rev-vdW-DF2 gives the neutral tellurium vacancy in trigonal PtSeTe (space group P3m1) (27-atom cell, from the pure elements) an E_form of 2.29 eV.